Calculated properties

## Cs3In2Cl9 (space group #167)
r2SCAN+rVV10 results
B0: 18 GPa